{"compound": "ordered In0.2Ga0.6Al0.2As", "space_group": "R3m, no. 160", "method": "r²SCAN", "remark": "without LO-TO splitting", "ω_max(Γ) [cm^-1]": 371}
{"compound": "TaLiSe3", "space_group": "R3c, no. 161", "method": "GGA-PBEsol", "remark": "without LO-TO splitting", "ω_max(Γ) [cm^-1]": 313}
{"compound": "Ra2AsI", "space_group": "R-3m, no. 166", "method": "r²SCAN", "remark": "without LO-TO splitting", "ω_max(Γ) [cm^-1]": 129}
{"compound": "Zn6CdSnSe8", "space_group": "P-42m, no. 111", "method": "PET-OMat-S (machine-learned potential)", "remark": "without LO-TO splitting", "ω_max(Γ) [cm^-1]": 208}
{"compound": "Al2ZnNiEu", "space_group": "I4mm, no. 107", "method": "r²SCAN", "remark": "without LO-TO splitting", "ω_max(Γ) [cm^-1]": 307}
{"compound": "PdMn2Ti3", "space_group": "P4/mmm, no. 123", "system": "cell parameters taken from Hf3Mn2Pd", "method": "HSE", "remark": "without LO-TO splitting", "ω_max(Γ) [cm^-1]": 312}
{"compound": "GaHgBr4", "space_group": "P-1, no. 2", "method": "optB88-vdW", "remark": "without LO-TO splitting", "ω_max(Γ) [cm^-1]": 283}
{"compound": "ordered Mg0.5Zn0.5Se", "space_group": "P3m1, no. 156", "method": "GGA-PBEsol", "remark": "without LO-TO splitting", "ω_max(Γ) [cm^-1]": 292}
{"compound": "NaAgHgGeSSe3", "space_group": "P1", "method": "PET-OMat-S (machine-learned potential)", "remark": "without LO-TO splitting", "ω_max(Γ) [cm^-1]": 339}
{"compound": "PbPdF6", "space_group": "R-3, no. 148", "system": "(0001)-plane biaxial strain: +2%, cell clamped out of plane", "method": "HSE", "remark": "doubtful: it relaxed to a cell whose proportions differ from the given one's by over 8%; without LO-TO splitting", "ω_max(Γ) [cm^-1]": 573}
{"compound": "AgSc5S8", "space_group": "F-43m, no. 216", "method": "PET-OMAD-S+D3(BJ) (machine-learned potential)", "remark": "without LO-TO splitting", "ω_max(Γ) [cm^-1]": 397}
{"compound": "Ba2SrAl2AsP3", "space_group": "Cm", "method": "SevenNet-0 (machine-learned potential)", "remark": "without LO-TO splitting", "ω_max(Γ) [cm^-1]": 375}
{"compound": "Al2SrP2", "space_group": "P6_3/mmc, no. 194", "method": "GGA-PBEsol", "remark": "without LO-TO splitting", "ω_max(Γ) [cm^-1]": 431}
{"compound": "ZnAl3", "space_group": "C2/m", "method": "GGA-PBEsol", "remark": "without LO-TO splitting", "ω_max(Γ) [cm^-1]": 314}
{"compound": "Pt2MoSe4Te2", "space_group": "C2/m, no. 12", "method": "r2SCAN+rVV10", "remark": "without LO-TO splitting", "ω_max(Γ) [cm^-1]": 210}
{"compound": "InGa6P7", "space_group": "R3m", "method": "GGA-PBEsol", "remark": "without LO-TO splitting", "ω_max(Γ) [cm^-1]": 385}